crystal & symmetry & case & functional & remark & result \\
\hline
AgCuAl3 & P-3m1 & (11-20) surface, 8.4 Å film & r2SCAN & - & ⟨d$_{NN}$⟩ 2.526 Å; z$_{max}$ − z$_{min}$ of the slab's atomic positions 6.946 Å; smallest interatomic separation 2.475 Å \\
ordered LiMg$_{0.5}$Zn$_{0.5}$N & R3m & (11$\bar{2}$0) facet, t$_{film}$ = 5.2 Å & HSE06 & - & ⟨d$_{NN}$⟩ 2.027 Å; z$_{max}$ − z$_{min}$ of the slab's atomic positions 4.598 Å; smallest interatomic separation 1.980 Å \\
YTaO4 & I41md & (110) surface, 7.3 Å film & HSE06 & - & ⟨d$_{NN}$⟩ 1.944 Å; z$_{max}$ − z$_{min}$ of the slab's atomic positions 6.931 Å; smallest interatomic separation 1.831 Å \\
CaNiSi$_2$ & P6$_3$/mmc & (11$\bar{2}$0) facet, t$_{film}$ = 7.7 Å & r2SCAN & - & ⟨d$_{NN}$⟩ 2.466 Å; z$_{max}$ − z$_{min}$ of the slab's atomic positions 5.986 Å; smallest interatomic separation 2.253 Å \\
PrFeSi & P4/nmm & (100) facet, t$_{film}$ = 4.0 Å & PBEsol & doubtful & ⟨d$_{NN}$⟩ 2.159 Å; z$_{max}$ − z$_{min}$ of the slab's atomic positions 2.122 Å; smallest interatomic separation 2.107 Å \\
MoBiO$_4$ & Pnc2 & (010) facet, t$_{film}$ = 8.1 Å & r2SCAN & - & ⟨d$_{NN}$⟩ 1.920 Å; z$_{max}$ − z$_{min}$ of the slab's atomic positions 7.510 Å; smallest interatomic separation 1.712 Å \\
ordered Cd$_{0.5}$Hg$_{0.5}$O & R$\bar{3}$m & (11$\bar{2}$0) facet, t$_{film}$ = 5.2 Å & HSE06 & - & ⟨d$_{NN}$⟩ 2.025 Å; z$_{max}$ − z$_{min}$ of the slab's atomic positions 3.614 Å; smallest interatomic separation 1.965 Å \\
Sc$_3$SiN & P4/mbm & (100) facet, t$_{film}$ = 9.1 Å & r2SCAN & - & ⟨d$_{NN}$⟩ 2.269 Å; z$_{max}$ − z$_{min}$ of the slab's atomic positions 8.371 Å; smallest interatomic separation 2.031 Å \\
Fe$_2$Zr$_3$Si$_4$ & - & (010) film, around 8 Å in thickness, indices relative to the ordered structure's axes, outermost Fe exchanged for Cu & PBEsol & - & ⟨d$_{NN}$⟩ 2.419 Å; distance between the outermost atomic planes 6.060 Å; distance from a substituted site to the nearest host atom in the film 2.287 Å \\
In$_3$Al$_2$NP$_4$ & Cm & (010) facet, t$_{film}$ = 5.9 Å & HSE06 & - & ⟨d$_{NN}$⟩ 2.220 Å; z$_{max}$ − z$_{min}$ of the slab's atomic positions 4.603 Å; smallest interatomic separation 1.784 Å \\
NaTmS2O8 & P21/m & (010) surface, 6.9 Å film & PBEsol & - & ⟨d$_{NN}$⟩ 1.613 Å; z$_{max}$ − z$_{min}$ of the slab's atomic positions 5.820 Å; smallest interatomic separation 1.445 Å \\
Ta$_3$WMo$_8$ & Immm & (001) facet, t$_{film}$ = 9.5 Å & r2SCAN & - & ⟨d$_{NN}$⟩ 2.618 Å; z$_{max}$ − z$_{min}$ of the slab's atomic positions 7.973 Å; smallest interatomic separation 2.442 Å \\
V$_7$Cr & I4/mmm & (100) facet, t$_{film}$ = 6.2 Å & r2SCAN & - & ⟨d$_{NN}$⟩ 2.495 Å; z$_{max}$ − z$_{min}$ of the slab's atomic positions 4.135 Å; smallest interatomic separation 2.449 Å \\
Th2NSbO & - & (100) film, about 10 Å thick, with Zr for the outermost Th & PBEsol & - & ⟨d$_{NN}$⟩ 2.366 Å; distance between the outermost atomic planes 7.787 Å; distance from a substituted site to the nearest host atom in the film 1.976 Å \\
Y$_2$Ni$_2$Sn & P4/mbm & (100) facet, t$_{film}$ = 7.3 Å & r2SCAN & - & ⟨d$_{NN}$⟩ 2.625 Å; z$_{max}$ − z$_{min}$ of the slab's atomic positions 5.984 Å; smallest interatomic separation 2.439 Å \\
TbAl$_2$Ge$_2$ & P$\bar{3}$m1 & (11$\bar{2}$0) facet, t$_{film}$ = 8.4 Å & PBEsol & - & ⟨d$_{NN}$⟩ 2.600 Å; z$_{max}$ − z$_{min}$ of the slab's atomic positions 6.710 Å; smallest interatomic separation 2.522 Å \\